compound  method  activation energy from the adsorbed reactant [eV]
CHF₂(a) → CF₂(a) + H(a) on the Rh(100) facet  RPBE//rev-vdW-DF2  0.30